Cd3ZnTe4 in Pmm2 was studied in rSCAN, where its hole mass (harmonic mean over directions) equals 0.217 m_e.
Within MACE-MPA-0 (machine-learned potential), ZnInGaTe2Se2 in C2 is found to have a shear modulus (Hill average) of 16.94 GPa, a Young's modulus (Hill average) of 43.23 GPa, a highest zone-centre vibration of the computed cell of 205.2 cm⁻¹, an energy of mixing from ZnIn2Te2Se2 and ZnGa2Te2Se2 in the C2 structure of 4.758 meV/atom, a Poisson's ratio (Hill average) of 0.276 and a longitudinal speed of sound in a polycrystal of 3.243 km/s.
Within r2SCAN+rVV10, Ge2As2Te5 in P-3m1, No. 164 (-1.5% axial strain in the [11-20] direction) is found to have a lattice constant a of 4.106 Å, a lattice constant c of 16.96 Å, a density of 6.313 g/cm³, a mean distance to the nearest neighbour of 2.872 Å, a shortest distance from As to its first shell of neighbours of 2.811 Å and a longest distance from As to its first shell of neighbours of 3.013 Å. In the lab, unstrained Ge2As2Te5 (trigonal, P-3m1) shows a = 4.084, c = 17.01 Å and a density of 6.3 g/cm³ (X-ray density).
Cs3KAu2AsP in Pm (+1% biaxial strain in the (001) plane) was studied in DFT-r2SCAN (remark: doubtful), where its mean electronic relative permittivity equals 6.250 and its long-wavelength refractive index (mean over directions) equals 2.500.
Within DFT-PBEsol, Ga2S2Se in Imm2, No. 44 is found to have a volume of 22 Å³/atom.
Within HSE06+BSE, AlTlF4 in P4/mmm, No. 123 is found to have a binding energy of the lowest direct exciton of 1.152 eV, an energy of the lowest bright exciton of 4.509 eV and a refractive index at 589 nm with excitons of 1.829.
gamma-InSe in R3m (at 4 GPa) was studied in r2SCAN+D3(BJ), where its calculated smallest direct gap equals 0.972 eV. In the lab, InSe (rhombohedral, R3m) at ambient pressure shows a smallest direct gap of 1.35 eV.
Within r2SCAN+D3(BJ), Zr3Te5Se in R3, No. 146 (remark: without LO-TO splitting) is found to have a highest zone-center phonon frequency of 225 cm-1.
Within rev-vdW-DF2, Al2PtMo in P4/mmm, No. 123 (-3% biaxial strain parallel to (001), zero out-of-plane strain) is found to have a calculated band gap of 0.0 eV.
Au8CrZr in P4/m, No. 83 was studied in DFT-PBEsol, where its elastic constant C33 equals 207.6 GPa, its elastic constant C44 equals 65.80 GPa, its largest spin moment on one atom equals 3.495 μB, its Poisson's ratio (Hill average) equals 0.378, its longitudinal speed of sound in a polycrystal equals 3.675 km/s and its transverse speed of sound in a polycrystal equals 1.628 km/s.
SnPbCa2O6 in P21/c, No. 14 was studied in DFT-PBEsol, where its mean electron effective mass equals 0.47 m_e.
Within DFT-r2SCAN, GaInAsSb in Cc, No. 9 (remark: without LO-TO splitting) is found to have a highest zone-center phonon frequency of 246 cm-1.
CuInYMg in F-43m, No. 216 was studied in PET-OMat-S (machine-learned potential), where its formation energy equals -0.3 eV/atom.
Ca2La4Ge2ON in I4/mmm was studied in TPSS, where its density of states within about 0.2 eV of the Fermi level equals 0.649 states/eV per atom.
NiBa2N2 in Fmmm, No. 69 was studied in optB88-vdW, where its net magnetic moment equals 0.0 μB/atom.
Nb2Co in I4/mcm (-1.5% biaxial strain in the (110) plane) was studied in DFT-HSE06, where its lowest optical phonon at the zone centre (negative if imaginary) equals 119.0 cm⁻¹.